Calculated properties

compound	symmetry	theory	result
Ba4Ir3Ag	Pm, No. 6	DFT (r2SCAN)	NN Ir–Ir separation 2.42 Å; d_NN(Ir–Ag) 2.77 Å; d_NN(Ba–Ir) 3.12 Å
AgPtF6	C2/c	DFT (r2SCAN)	d_NN(Pt–F) 1.93 Å; d_NN(Ag–F) 2.16 Å
Fe15Si	Pm-3m, No. 221	DFT (r2SCAN)	NN Fe–Fe separation 2.47 Å; d_NN(Fe–Si) 2.47 Å
CaAgVO4	P21/m	DFT (r2SCAN)	d_NN(V–O) 1.70 Å; d_NN(Ag–O) 2.10 Å; d_NN(Ca–O) 2.32 Å
La3SnO	Pm-3m, No. 221	r²SCAN+rVV10	d_NN(La–O) 2.52 Å; d_NN(La–Sn) 3.56 Å
HfPd9In2	P4/mmm	DFT (r2SCAN)	d_NN(Hf–Pd) 2.79 Å; NN Pd–Pd separation 2.79 Å; d_NN(Pd–In) 2.81 Å
Sn3Te2Cl2	C2/m, No. 12	r²SCAN+rVV10	d_NN(Sn–Cl) 2.82 Å; d_NN(Sn–Te) 2.94 Å
Sc3ZnGa2	P4/mmm, No. 123	DFT (r2SCAN)	d_NN(Sc–Zn) 2.87 Å; d_NN(Sc–Ga) 2.88 Å
Li2HgCdF6	Cm, No. 8	DFT (r2SCAN)	d_NN(Li–F) 1.94 Å; d_NN(Cd–F) 2.14 Å; d_NN(Hg–F) 2.15 Å
LaZnAsN	R3m	DFT (r2SCAN)	d_NN(Zn–N) 1.91 Å; d_NN(La–N) 2.38 Å; d_NN(Zn–As) 2.53 Å
Y6PtGe2Se3	C2/m	r²SCAN+rVV10	d_NN(Y–Pt) 2.84 Å; d_NN(Y–Ge) 2.85 Å; d_NN(Y–Se) 2.94 Å
Fe5Ti3O12	P1	r²SCAN+U	d_NN(Ti–O) 1.84 Å; d_NN(Fe–O) 1.94 Å
PbMn2I6	C2/m, No. 12	r²SCAN+U+rVV10	d_NN(Mn–I) 2.92 Å; d_NN(Pb–I) 3.20 Å
La2Cu2O5	P-1, No. 2	r²SCAN+U	d_NN(Cu–O) 1.88 Å; d_NN(La–O) 2.37 Å
K2NaAsCl6	R-3, No. 148	r²SCAN+rVV10	d_NN(As–Cl) 2.49 Å; d_NN(Na–Cl) 2.71 Å; d_NN(K–Cl) 3.11 Å
TaFeIr2	P4/mmm, No. 123	DFT (r2SCAN)	d_NN(Fe–Ir) 2.70 Å; d_NN(Ta–Ir) 2.70 Å
Cs2IrTe3O12	C2/m, No. 12	DFT (r2SCAN)	d_NN(Te–O) 1.89 Å; d_NN(Ir–O) 1.96 Å; d_NN(Cs–O) 3.05 Å
Ca2NiMnO6	P312, No. 149	r²SCAN+U	d_NN(Ni–O) 1.88 Å; d_NN(Mn–O) 1.89 Å; d_NN(Ca–O) 2.35 Å
CoSnF6·6H2O	P-1, No. 2	r²SCAN+U+rVV10	d_NN(O–H) 0.97 Å; d_NN(H–F) 1.72 Å; d_NN(Sn–F) 1.97 Å; d_NN(Co–O) 2.07 Å
SrCa2N	R-3m, No. 166	r²SCAN+rVV10	d_NN(Ca–N) 2.47 Å; NN Sr–Sr separation 3.71 Å
Sr4Rh3C5	C2/m, No. 12	DFT (r2SCAN)	NN C–C separation 1.28 Å; d_NN(Rh–C) 1.97 Å; d_NN(Sr–C) 2.74 Å
YCu2Ga	P63/mmc	DFT (r2SCAN)	d_NN(Cu–Ga) 2.54 Å; d_NN(Y–Cu) 2.83 Å
Ag4CuCl8	C2/m, No. 12	r²SCAN+rVV10	d_NN(Cu–Cl) 2.28 Å; d_NN(Ag–Cl) 2.48 Å
BaPtSi	P21/c	DFT (r2SCAN)	d_NN(Pt–Si) 2.34 Å; d_NN(Ba–Pt) 3.18 Å
MgHf2Rh4Sn	R-3m, No. 166	DFT (r2SCAN)	d_NN(Hf–Rh) 2.72 Å; d_NN(Mg–Rh) 2.75 Å; d_NN(Rh–Sn) 2.78 Å
Zr2GaP	Cmcm, No. 63	DFT (r2SCAN)	d_NN(Zr–P) 2.52 Å; NN Ga–Ga separation 2.61 Å
Li2EuGeSe3S	Cm, No. 8	DFT (r2SCAN)	d_NN(Ge–S) 2.22 Å; d_NN(Ge–Se) 2.36 Å; d_NN(Li–S) 2.46 Å; d_NN(Eu–S) 3.15 Å
ScAu5Zn6	Immm	DFT (r2SCAN)	d_NN(Au–Zn) 2.65 Å; d_NN(Sc–Au) 2.82 Å
BaIr6Al12	R-3m, No. 166	DFT (r2SCAN)	d_NN(Ir–Al) 2.47 Å; d_NN(Ba–Al) 3.37 Å
La4PtSi3	Pmm2	DFT (r2SCAN)	NN Si–Si separation 2.52 Å; d_NN(Pt–Si) 2.62 Å; d_NN(La–Pt) 3.09 Å; d_NN(La–Si) 3.14 Å
Sr2AlIrO6	Fm-3m, No. 225	DFT (r2SCAN)	d_NN(Al–O) 1.89 Å; d_NN(Ir–O) 1.96 Å; d_NN(Sr–O) 2.73 Å
(H3O)2UF6	C2/m, No. 12	r²SCAN+rVV10	d_NN(O–H) 1.01 Å; d_NN(H–F) 1.45 Å; d_NN(U–F) 2.17 Å